First-principles data

Q: What does r²SCAN give for Na3Gd(PO4)2 (space group P-1)?
A: The opposite-spin valence band edge below the VBM is 0.04 eV and the spin splitting between the conduction band edges is 0.93 eV.

Task: estimate the r²SCAN+rVV10 result for C13H16I2N4O (space group P-1).
Answer: electron DOS mass mde 6.1 mₑ, effective DOS Nc (T = 300 K) 3.8e+20 cm⁻³, energy separation between the two lowest conduction bands 0.07 eV, effective mass of holes 6.0 mₑ, hole density-of-states effective mass 7.3 mₑ and effective valence band density of states (300 K) 5e+20 cm⁻³